First-principles data

When silver aluminum telluride (I-42d) is calculated with r²SCAN+rVV10 with independent particles and HSE06's gap, the variation of the optical absorption onset with polarisation is 0.18 eV, the ε<sub>∞</sub> (IPA) is 7.43, the photovoltaic efficiency limit for an absorber thickness of 500 nm is 16.2 % and the α at λ = 589 nm is 0.00 per μm.
When the La<sub>2</sub>Sn<sub>3</sub>Bi<sub>3</sub>(001) surface (Pmmm) is calculated with r²SCAN+rVV10, the specific surface energy is 0.58 J m-2.
When La<sub>4</sub>In<sub>4</sub>O<sub>11</sub> (P1) is calculated with r2SCAN, the density is 7.06 g/cm3, the signed distance to the hull of all other phases (positive above) is 90 meV per atom and the energy of cohesion is 5.66 eV/atom.
We ran r²SCAN+D4, for the best-conducting or the mean polarisation on Ti3Se2S4 (P3m1) and found that its ħω at interband Im ε = 1 (best-conducting or mean polarization) is 0.47 eV.
When Ag2HgGeTe2Se2 (C2) is calculated with r²SCAN+rVV10, the G is 13 GPa and the Young's modulus E is 33 GPa.
We ran r2SCAN on Rb<sub>2</sub>LaNb<sub>2</sub>O<sub>7</sub> (Cmcm) and found that its polarization-dependent reflectance difference (633 nm) is 12 points, its imaginary part of the interband dielectric function averaged over 800–2500 nm is 0.7, its average 700–1350 nm optical absorption per particle volume for a small spherical nanoparticle in water is 16.5 μm² per μm³ and its average 400–700 nm optical absorption per particle volume for a small spherical nanoparticle in water is 2.2 μm² per μm³.
When CsGdBeTe<sub>3</sub> (Cmcm) is calculated with HSE06, the computed smallest direct gap is 2.15 eV.
When MgSb<sub>2</sub>Te<sub>4</sub> (R-3m) is calculated with r2SCAN, the G is 15 GPa and the Young's modulus E is 36 GPa.
We ran HSE06 on YAlN<sub>2</sub> (Pmc2<sub>1</sub>) and found that its HSE06 BTE lattice thermal conductivity κ<sub>L</sub> in the best-conducting direction at 300 K is 31.34 W m-1 K-1.
We ran r2SCAN on SmAuGe (P63mc) and found that its density is 10.63 g/cm3, its signed distance to the hull of all other phases (positive above) is -105 meV per atom and its density of states at the Fermi level is 0.20 per eV per atom.
When Cu<sub>4</sub>Au<sub>3</sub>Al (Immm) is calculated with r2SCAN, the imaginary part of the interband dielectric function averaged over 800–2500 nm is 54.6, the average 700–1350 nm optical absorption per particle volume for a small spherical nanoparticle in water is 1.5 μm² per μm³ and the average 400–700 nm optical absorption per particle volume for a small spherical nanoparticle in water is 25.4 μm² per μm³.
When Zr<sub>3</sub>GaC (Pm-3m) is calculated with r2SCAN, the formation energy is -0.62 eV/atom.
We ran Meep, on r²SCAN on Mg3OsO6 (R-3) and found that its WGP ER (λ = 248 nm) is 4.5 dB and its wire-grid transmission for the passed polarisation at 248 nm is 64 %.
When Ti<sub>3</sub>TaC<sub>4</sub> (Cmmm) is calculated with r2SCAN, the net magnetic moment μ is 0.00 Bohr magnetons per atom.
We ran r2SCAN on AuBe5-type ZrNi<sub>5</sub> and found that its highest magnetic moment on any atom is 0.70 Bohr magnetons, its magnetic polarization J is 0.25 T, its absolute value of the spin polarization at E<sub>F</sub> is 61 % and its energy advantage of parallel spin alignment over the best alternative arrangement is 63 meV per magnetic atom.
When LiYPdGe<sub>2</sub> (I-4m2) is calculated with r2SCAN, the formation energy is -0.80 eV/atom.
When CaAu2O4 (I41/amd) is calculated with r²SCAN+U, the net magnetic moment μ is 0.00 Bohr magnetons per atom.
We ran r2SCAN on Ag<sub>2</sub>CdSiSe<sub>4</sub> (I-42m) and found that its density is 5.43 g/cm3, its signed distance to the hull of all other phases (positive above) is 18 meV per atom and its energy of cohesion is 3.14 eV/atom.
When the lithium calcium silicate(001) surface (I-42m) is calculated with r2SCAN, the ionization potential is 5.08 eV.
When Cu<sub>3</sub>Au<sub>7</sub> (C2/m) is calculated with r2SCAN, the density is 16.46 g/cm3, the signed distance to the hull of all other phases (positive above) is 19 meV per atom, the energy of cohesion is 3.59 eV/atom and the density of states at the Fermi level is 0.27 per eV per atom.
When RbYP4O12 (C2/c) is calculated with r²SCAN+rVV10, the volume is 13.0 Å³ per atom.
When ZrSnO<sub>4</sub> (Cmmm) is calculated with r2SCAN, the net magnetic moment μ is 0.00 Bohr magnetons per atom.
We ran r2SCAN on the Ho<sub>3</sub>Pd<sub>3</sub>Ga<sub>8</sub>(100) surface (Immm) and found that its specific surface energy is 1.38 J m-2.
When Ti2TaSb2 (P4/mbm) is calculated with r2SCAN, the formation energy is -0.23 eV/atom.